According to r2SCAN, hexagonal SnSSe (P6<sub>3</sub>mc) (using the ReSSe cell parameters) has a N(E) within ~0.2 eV of E<sub>F</sub> of 0.628 states/eV per atom. At the PBE level, orthorhombic NbTa<sub>5</sub> (Cmmm) (using the NbMo<sub>5</sub> cell parameters) shows a N(E) within ~0.2 eV of E<sub>F</sub> of 1.121 states/eV per atom. According to r2SCAN+rVV10, trigonal ZrSnTe<sub>4</sub> (P-3m1) has a N(E) within ~0.2 eV of E<sub>F</sub> of 0.256 states/eV per atom. At the SCAN level, TiNbMo2 (Imm2) (+0.8% uniaxial strain along [100]) shows a N(E) within ~0.2 eV of E<sub>F</sub> of 0.807 states/eV per atom and a mean carrier speed at the Fermi energy of 4.353 10⁵ m/s. At the PW91 level, tetragonal ScTaPtZn (P4mm) shows a N(E) within ~0.2 eV of E<sub>F</sub> of 0.702 states/eV per atom and a mean carrier speed at the Fermi energy of 3.682 10⁵ m/s. At the revPBE level, monoclinic NiSbSe<sub>4</sub> (P2/m) (+2.25% biaxial strain parallel to (001)) shows a N(E) within ~0.2 eV of E<sub>F</sub> of 0.562 states/eV per atom, a strain energy of 5.066 meV per atom and an average in-plane stress (tensile positive) of 1.395 GPa. According to PBEsol, trigonal Cu<sub>5</sub>Zn (P-3m1) (+1.2% biaxial strain parallel to (11-20)) has a N(E) within ~0.2 eV of E<sub>F</sub> of 0.296 states/eV per atom, a strain energy of 2.086 meV per atom and an average in-plane stress (tensile positive) of 2.727 GPa. According to PBE, tetragonal Ta<sub>3</sub>NbRu<sub>4</sub> (I4/mmm) (P = 8 GPa) has a N(E) within ~0.2 eV of E<sub>F</sub> of 0.855 states/eV per atom. At the r2SCAN level, AlInAs2 (P-3m1) shows a N(E) within ~0.2 eV of E<sub>F</sub> of 0.442 states/eV per atom. At the PBE level, a nanosheet of NbWS<sub>4</sub> (strained +2.4% along both in-plane axes) shows a N(E) within ~0.2 eV of E<sub>F</sub> of 0.415 states/eV per atom, a strain energy of 15.74 meV per atom and an average in-plane stress (tensile positive) of 3.420 N/m. At the PBEsol level, Hf9Zr (P-6m2) shows a N(E) within ~0.2 eV of E<sub>F</sub> of 0.751 states/eV per atom. At the PBEsol level, tetragonal ZrTiN<sub>2</sub> (P4/mmm) shows a N(E) within ~0.2 eV of E<sub>F</sub> of 0.414 states/eV per atom and a mean carrier speed at the Fermi energy of 7.380 10⁵ m/s. According to r2SCAN, a nanosheet of WAsBr (strained -1% along both in-plane axes) has a N(E) within ~0.2 eV of E<sub>F</sub> of 0.192 states/eV per atom. According to r2SCAN, a sheet of MoReS2Te2 has a N(E) within ~0.2 eV of E<sub>F</sub> of 0.463 states/eV per atom. At the PBE+D3(BJ) level, monoclinic HfSnSe<sub>3</sub>Te (Cm) shows a N(E) within ~0.2 eV of E<sub>F</sub> of 0.283 states/eV per atom. At the LDA level, tetragonal Sn<sub>2</sub>NbTiO<sub>6</sub> (I4mm) (+3% biaxial strain parallel to (001)) shows a N(E) within ~0.2 eV of E<sub>F</sub> of 0.326 states/eV per atom.